Calculated properties

At the DFT-r2SCAN level, CaMg2WO6 in R3, #146 shows a volume of 11.5 Å³/atom.
According to WC, Ca8N4Se in F-43m, #216 (remark: doubtful: it includes the strain energy of another functional's geometry) has an energy of formation of -1.18 eV/atom.